sodium silver protactinium telluride (Na2Ag2PaTe4) [C2/m, no. 12] was studied in r2SCAN+rVV10, where its mean atoms-in-molecules (AIM) charge on Na equals 0.86 e, its mean atoms-in-molecules (AIM) charge on Ag equals 0.06 e, its mean atoms-in-molecules (AIM) charge on Pa equals 1.89 e and its mean atoms-in-molecules (AIM) charge on Te equals -0.93 e.
protactinium germanide (PaGe3) [Pm-3m, no. 221] was studied in r2SCAN, where its mean atoms-in-molecules (AIM) charge on Pa equals 1.54 e and its mean atoms-in-molecules (AIM) charge on Ge equals -0.51 e.
Zr3Ir2PdIn2Al [Amm2, no. 38] was studied in r2SCAN, where its mean atoms-in-molecules (AIM) charge on Zr equals 1.65 e, its mean atoms-in-molecules (AIM) charge on Ir equals -2.32 e, its mean atoms-in-molecules (AIM) charge on Pd equals -1.81 e, its mean atoms-in-molecules (AIM) charge on In equals -0.04 e and its mean atoms-in-molecules (AIM) charge on Al equals 1.57 e.
Within r2SCAN, praseodymium zirconium fluoride (PrZr2F11) [Ibam, no. 72] is found to have a mean atoms-in-molecules (AIM) charge on Pr of 2.50 e, a mean atoms-in-molecules (AIM) charge on Zr of 2.92 e and a mean atoms-in-molecules (AIM) charge on F of -0.76 e.
RbMgScBr6 [P-31c] was studied in r2SCAN+rVV10, where its mean atoms-in-molecules (AIM) charge on Rb equals 0.87 e, its mean atoms-in-molecules (AIM) charge on Mg equals 1.72 e, its mean atoms-in-molecules (AIM) charge on Sc equals 1.94 e and its mean atoms-in-molecules (AIM) charge on Br equals -0.75 e.
the Pd-Au-In compound Pd2Au5In [Pbam, no. 55] was studied in r2SCAN, where its mean atoms-in-molecules (AIM) charge on Pd equals -0.05 e, its mean atoms-in-molecules (AIM) charge on Au equals -0.17 e and its mean atoms-in-molecules (AIM) charge on In equals 0.94 e.
Bi2TeSeCl2 [P3m1, no. 156] was studied in r2SCAN+rVV10, where its mean atoms-in-molecules (AIM) charge on Bi equals 1.19 e, its mean atoms-in-molecules (AIM) charge on Te equals -0.41 e, its mean atoms-in-molecules (AIM) charge on Se equals -0.64 e and its mean atoms-in-molecules (AIM) charge on Cl equals -0.66 e.
the Ca-Mg-Ni compound Ca3MgNi2 [C2/m, no. 12] was studied in r2SCAN+rVV10, where its mean atoms-in-molecules (AIM) charge on Ca equals 1.02 e, its mean atoms-in-molecules (AIM) charge on Mg equals 0.92 e and its mean atoms-in-molecules (AIM) charge on Ni equals -1.99 e.
Y6Te3Se2S [C2/m, no. 12] was studied in r2SCAN+rVV10, where its mean atoms-in-molecules (AIM) charge on Y equals 1.64 e, its mean atoms-in-molecules (AIM) charge on Te equals -1.45 e, its mean atoms-in-molecules (AIM) charge on Se equals -1.67 e and its mean atoms-in-molecules (AIM) charge on S equals -2.11 e.
potassium lithium neptunium oxide (K4LiNp3O12) [I4/mmm, no. 139] was studied in r2SCAN+U, where its mean atoms-in-molecules (AIM) charge on K equals 0.87 e, its mean atoms-in-molecules (AIM) charge on Li equals 0.94 e, its mean atoms-in-molecules (AIM) charge on Np equals 2.86 e and its mean atoms-in-molecules (AIM) charge on O equals -1.08 e.
Within r2SCAN, Ca2Pd3CuAs4 [P-4m2] is found to have a mean atoms-in-molecules (AIM) charge on Ca of 1.46 e, a mean atoms-in-molecules (AIM) charge on Pd of -0.48 e, a mean atoms-in-molecules (AIM) charge on Cu of 0.14 e and a mean atoms-in-molecules (AIM) charge on As of -0.41 e.
Within r2SCAN+rVV10, rubidium zinc iodide (RbZnI3) [Cmc21, no. 36] is found to have a mean atoms-in-molecules (AIM) charge on Rb of 0.87 e, a mean atoms-in-molecules (AIM) charge on Zn of 0.80 e and a mean atoms-in-molecules (AIM) charge on I of -0.55 e.
Mn2Pd9As [P4/mmm] was studied in r2SCAN, where its mean atoms-in-molecules (AIM) charge on Mn equals 0.97 e, its mean atoms-in-molecules (AIM) charge on Pd equals -0.24 e and its mean atoms-in-molecules (AIM) charge on As equals 0.18 e.
Within r2SCAN+rVV10, Ag5NpCl12 [P-1] is found to have a mean atoms-in-molecules (AIM) charge on Ag of 0.75 e, a mean atoms-in-molecules (AIM) charge on Np of 2.30 e and a mean atoms-in-molecules (AIM) charge on Cl of -0.50 e.
Within r2SCAN, the La-Mg-Ag compound La2Mg12Ag7 [P-6, no. 174] is found to have a mean atoms-in-molecules (AIM) charge on La of 1.44 e, a mean atoms-in-molecules (AIM) charge on Mg of 1.37 e and a mean atoms-in-molecules (AIM) charge on Ag of -2.76 e.
β-MoB2 [R-3m] was studied in r2SCAN, where its mean atoms-in-molecules (AIM) charge on Mo equals 0.97 e and its mean atoms-in-molecules (AIM) charge on B equals -0.48 e.
C9H16Cl2NO8Pr [P-1, no. 2] was studied in r2SCAN+rVV10, where its mean atoms-in-molecules (AIM) charge on N equals -1.33 e, its mean atoms-in-molecules (AIM) charge on H equals 0.37 e, its mean atoms-in-molecules (AIM) charge on Pr equals 2.38 e, its mean atoms-in-molecules (AIM) charge on C equals 0.53 e, its mean atoms-in-molecules (AIM) charge on O equals -1.27 e and its mean atoms-in-molecules (AIM) charge on Cl equals -0.75 e.
lanthanum copper zirconium nitride (LaCuZr2N4) [Cmcm, no. 63] was studied in r2SCAN, where its mean atoms-in-molecules (AIM) charge on La equals 1.85 e, its mean atoms-in-molecules (AIM) charge on Cu equals 0.50 e, its mean atoms-in-molecules (AIM) charge on Zr equals 2.29 e and its mean atoms-in-molecules (AIM) charge on N equals -1.73 e.
vanadium cobalt germanide (VCo4Ge2) [R-3m, no. 166] was studied in r2SCAN, where its mean atoms-in-molecules (AIM) charge on V equals 1.06 e, its mean atoms-in-molecules (AIM) charge on Co equals -0.20 e and its mean atoms-in-molecules (AIM) charge on Ge equals -0.14 e.
Y5Tl3 [P63/mcm] was studied in r2SCAN, where its mean atoms-in-molecules (AIM) charge on Y equals 1.37 e and its mean atoms-in-molecules (AIM) charge on Tl equals -2.29 e.
Within r2SCAN+rVV10, sodium actinium sulfide (NaAc5S8) [I-4, no. 82] is found to have a mean atoms-in-molecules (AIM) charge on Na of 0.88 e, a mean atoms-in-molecules (AIM) charge on Ac of 2.05 e and a mean atoms-in-molecules (AIM) charge on S of -1.39 e.
Within r2SCAN+rVV10, C16H20N2O2 [P1, no. 1] is found to have a mean atoms-in-molecules (AIM) charge on C of 0.26 e, a mean atoms-in-molecules (AIM) charge on H of 0.04 e, a mean atoms-in-molecules (AIM) charge on O of -1.24 e and a mean atoms-in-molecules (AIM) charge on N of -1.29 e.
Within r2SCAN, Y6Al2CO [Fm-3m, no. 225] is found to have a mean atoms-in-molecules (AIM) charge on Y of 1.45 e, a mean atoms-in-molecules (AIM) charge on Al of -2.32 e, a mean atoms-in-molecules (AIM) charge on C of -2.45 e and a mean atoms-in-molecules (AIM) charge on O of -1.59 e.
Within r2SCAN, iron cobalt boride (FeCoB2) [Pmn21, no. 31] is found to have a mean atoms-in-molecules (AIM) charge on Fe of 0.54 e, a mean atoms-in-molecules (AIM) charge on Co of 0.25 e and a mean atoms-in-molecules (AIM) charge on B of -0.39 e.